Simulation summary

compound  space group  case  theory  result  experiment
wurtzite AlN  P63mc  -  r2SCAN  lattice parameter along the a axis 3.105 Å; cell parameter along the c axis 4.975 Å; mass density 3.277 g/cm^3; mean nearest-neighbour distance 1.887 Å; shortest center-to-vertex distance in the N coordination polyhedron 1.887 Å; distance from nitrogen to the furthest atom in its first coordination sphere 1.899 Å  a = 3.11, c = 4.97 Å (wurtzite), density 3.26 g/cm³ (point group 6mm)
HfO₄Sn  #65  at 6 GPa  r2SCAN  lattice parameter along the a axis 6.698 Å; lattice parameter b 6.751 Å; cell parameter along the c axis 3.180 Å; mass density 8.341 g/cm^3; mean nearest-neighbour distance 2.050 Å; shortest center-to-vertex distance in the Sn coordination polyhedron 2.041 Å  -